First-principles data

Ta2C (tantalum carbide) (#164), Cd impurity, element-rich limits at μ_i = μ_i(pure element) or where a vacancy formation energy reaches zero, other compounds neglected by optB86b-vdW on r2SCAN geometries (remark: the same calculation in r2SCAN missed its lab check) → equilibrium activation energy of diffusion by Ta vacancies, from its most stable site (Ta-rich) 8.19 eV, equilibrium activation energy of diffusion by Ta vacancies, from its most stable site (C-rich) 7.20 eV
TaN (tantalum nitride) (#189), La impurity, element-rich limits at μ_i = μ_i(pure element) or where a vacancy formation energy reaches zero, other compounds neglected by RPBE on r2SCAN geometries (remark: the same calculation in r2SCAN missed its lab check; may not be converged with the cell's size; this route is in doubt) → equilibrium activation energy of diffusion by Ta vacancies, from its most stable site (Ta-rich) 6.49 eV, equilibrium activation energy of diffusion by Ta vacancies, from its most stable site (N-rich) 4.52 eV
TaSi2 (tantalum silicide) (#180), Re impurity, element-rich limits at μ_i = μ_i(pure element) or where a vacancy formation energy reaches zero, other compounds neglected by RPBE on r2SCAN geometries (remark: the same calculation in r2SCAN missed its lab check; this route is in doubt) → equilibrium activation energy of diffusion by Ta vacancies, from its most stable site (Ta-rich) 8.20 eV, equilibrium activation energy of diffusion by Ta vacancies, from its most stable site (Si-rich) 6.87 eV